DFT results

Task: estimate the LDA result for Fe2Si8As3P5 [#1] (P1 chemical order, 42% hetero-pairs) (remark: doubtful: it includes the strain energy of another functional's geometry).
Answer: energy relative to the P1 order with 58% unlike pairs 0.945 meV/atom

Task: estimate the LDA result for Rh8Al5Ga3 [#146] (remark: doubtful: it includes the strain energy of another functional's geometry).
Answer: energy relative to the P1 order with 58% unlike pairs -0.332 meV/atom